First-principles data

Calculations on TiAsO₄ (Cm, no. 8) with r2SCAN+U yield a volume of 13.1 Å³ per atom. With DFT-r2SCAN, we obtain for Pd2HfSn (P4/mmm) a volume of 18.4 Å³ per atom. Calculations on AlCuAt₄ (I-4, no. 82) with r2SCAN+rVV10 yield a volume of 38.5 Å³ per atom. With r2SCAN+rVV10, we obtain for C₁₁H₁₇NO₆ (P2₁, no. 4) a volume of 8.3 Å³ per atom. Calculations on the Ca-Au-Bi compound CaAu₄Bi₄ (I4/m, no. 87) with r2SCAN+rVV10 yield a volume of 26.3 Å³ per atom. With DFT-r2SCAN, we obtain for yttrium aluminum oxide (Y₉Al₃O₂) (P-3m1, no. 164) a volume of 23.2 Å³ per atom. With DFT-r2SCAN, we obtain for the Mn-Pd-Pt compound Mn₃Pd₂Pt₃ (Cmmm, no. 65) a volume of 14.8 Å³ per atom. Calculations on Sr2VMoO6 (Cmme) with r2SCAN+U yield a volume of 12.2 Å³ per atom. With DFT-r2SCAN, we obtain for thallium zinc beryllium fluoride (TlZnBe₃F₉) (P-6c2, no. 188) a volume of 13.3 Å³ per atom. With DFT-r2SCAN, we obtain for Sc2Se3 (C2/c) a volume of 24.2 Å³ per atom. With DFT-r2SCAN, we obtain for rubidium nickel sulfide (Rb₂Ni₃S₄) (Fmmm, no. 69) a volume of 22.3 Å³ per atom. Calculations on Ta7Mo (Pmmm) with DFT-r2SCAN yield a volume of 17.7 Å³ per atom.